First-principles data

- As1 Cu1 Zn1 (No. 186), under biaxial strain of -4.5% in the (11-20) plane: vdW-DF-cx D(E) averaged from about 0.2 eV below to about 0.2 eV above EF 0.093 states/eV per atom